compound & case & method & remark & forward barrier Ea,fwd, referenced to the adsorbed reactant [eV] \\
\hline
the reaction Pt(CH3C(O)CHC(CH2)O)(acac)* → Pt(acac)* + CH3C(O)CHC(CH2)O* on Si-terminated PtSi(011) (axes b < a < c) & acac: acetylacetonate & rev-vdW-DF2 & this method missed its lab check; the barrier may be far too high, as the path may not begin at the reactant's lowest pose & 0.48 \\
reaction Co(iPr-dad)* → Co(CH3CH(CH3)NCHCHNC(CH3)CH3)* + H* on Al/Co-terminated CoAl(110) & iPr-dad: 1,4-diisopropyl-1,4-diazabutadiene & RPBE//rev-vdW-DF2 & - & 0.20 \\